First-principles data

| Compound | Case | Functional | Remark | Highest H vibrational frequency in the harmonic approximation [cm^-1] | net Bader charge of H [e] |
|---|---|---|---|---|---|
| a-InGaZnO4 (cooled at 270 K/ps) with interstitial H | H bound to Zn/In at 1.59/1.83 Å, q = -1, no O closer to H than the one at 2.53 Å | DFT-r2SCAN | a learned potential made the glass; this method's wavenumbers just missed their lab check | 1937 | -0.43 |